1. ordered In₀.₂₅Al₀.₆₂₅Ga₀.₁₂₅Sb₀.₂₅As₀.₇₅ (#42): HSE volume per atom 25.7 Å3/atom
2. ordered BeZn₀.₅Cd₀.₅S₀.₅Te₁.₅ (#5): MACE-MPA-0 (machine-learned potential) volume per atom 25.3 Å3/atom
3. intermetallic Zr₄NbZn₃ (#123), Cr incorporated on the Nb sublattice, 1-in-4 replacement: MACE-MPA-0 (machine-learned potential) ΔE_sub 0.31 eV
4. Sn₂HfSiO₈ (010) surface (#71), 9.8 Å thick film: r2SCAN+D3(BJ) E_vac − E_CBM 5.22 eV
5. intermetallic NbCo₂Ga (110) surface (#225), 8.3 Å thick film: PBEsol+DMFT largest persistent d-electron local moment in the paramagnet 0.350 Bohr magnetons, maximum instantaneous local moment of a d shell 1.738 Bohr magnetons, quasiparticle mass enhancement 1.487
6. intermetallic Hf₅Ir₃ (#193), Sc incorporated on the Hf sublattice (8-fold site), 1-in-20 replacement: r²SCAN average DOS within approximately ±0.4 eV of the Fermi level 0.816 states/eV per atom
7. lithium mercury gallium telluride LiHg₂GaTe₄ (#121): GGA-PBEsol G_H 13.13 GPa, polycrystalline Young's modulus (Hill) 35.00 GPa, c11 46.23 GPa, c12 28.49 GPa, c13 29.80 GPa, c33 44.90 GPa
8. ordered In₀.₇₅Ga₀.₂₅Se (#6), nanosheet, 1-layer slab: r2SCAN+D3(BJ) (remark: doubtful) directionally averaged hole effective mass (harmonic mean) 5.512 m_e